[ωB97X-D3(BJ)] gas-phase abstraction Ni(Me-amd)2 + H → Ni(CH3NC(CH2)NCH3)(Me-amd) + H2, Me-amd: N,N'-dimethylacetamidinate: Hirshfeld stockholder charge on the first product's nickel atom = 0.21 e, length of the hydrogen–hydrogen bond formed in the second reaction product = 0.76 Å, MBO of the newly formed H–H bond in the second product = 1.00